Calculated properties

a mean-field microkinetic model on optB88-vdW//rev-vdW-DF2 (worse than guessing on published processes) run on thermal ALD of Cu onto Cu(111) with alternating Cu(P(CH3)3)(acac) and Zn(C2H5)2 pulses, precursor first, doses: 10 Pa for 2 s then 100 Pa for 10 s, with 5 s purges, acac: acetylacetonate (remark: this model missed its lab check; the model has no sink for the precursor's carbon, so any that stays limits growth; unlimited, CVD-like growth from an endless supply of gas) finished: net GPC (Cu, 300 °C) = 5700 atoms/nm²